DFT results

1. hexagonal Ce2AsO2 (P63/mmc, no. 194): DFT (r2SCAN) shear modulus 57 GPa, Young's modulus E 147 GPa
2. tetragonal Rb2Mg2AsP (P4mm, no. 99): r2SCAN+rVV10 mean atomic volume 27 Å³ per atom